Formula, Symmetry, Case, Theory, Result
VGaO3, P6_3/mmc, "(10-10) slab, 8.2 Å film", PBEsol+DMFT, largest lasting moment of a d shell in the paramagnet 1.964 μB; largest instantaneous moment of a d shell 2.149 μB
Co2NiAl4, R3m, "(11-20) slab, 6.8 Å film", PBEsol, net moment 0.24 μB per atom
SrAuBiSe3, P2_1/m, -, PBEsol, lattice constant a 8.218 Å; lattice constant b 4.064 Å; lattice constant c 9.794 Å
Y2PtSi3, P6/mmm, "aluminum dopant on a platinum site, 1 in 4", r2SCAN, lattice constant a 8.119 Å; lattice constant c 4.097 Å; mean distance from the doped site to its 3 nearest neighbours 2.385 Å; change in volume per atom 0.003 %
La4InTe3, I4/mmm, -, BLYP, density of states within about 0.2 eV of the Fermi level 0.462 states/eV per atom
CaZn2Bi2, P-3m1, "(10-11) slab, 10.4 Å film", vdW-DF3-opt2, electron affinity 3.94 eV
LaLuO3, P3m1, "(11-20) surface, 3.7 Å film", r2SCAN, ionization potential 4.66 eV
Rh3Ni, I4/mmm, "(100) surface, 7.4 Å film", optPBE-vdW, net moment 0.00 μB per atom